Computed values

intermetallic Al₂W₅ [R3̄m, rhombohedral] was studied in r2SCAN+D3(BJ)-ATM+SOC, where its volume equals 15.4 Å³/atom.
Within HSE, ordered AlP₀.₅As₀.₅ [Pmn2₁, orthorhombic] (+1.2% [010] uniaxial strain) is found to have a computed band gap of 2.24 eV.
rubidium osmium fluoride (RbOsF₆) [R3̄m, rhombohedral] was studied in HSE, where its net magnetic moment equals 0.38 μB/atom.
Within r²SCAN, intermetallic Pb₇Bi₂ [P3̄1m, trigonal] (-1.6% biaxial strain parallel to (0001)) (remark: doubtful: the k-mesh, or the interpolation on it, may be too coarse) is found to have a lattice constant a of 6.107 Å, a lattice constant c of 8.598 Å, a mean distance to the nearest neighbour of 3.501 Å, a shortest distance from Pb to its first shell of neighbours of 3.501 Å and a longest distance from Pb to its first shell of neighbours of 3.544 Å.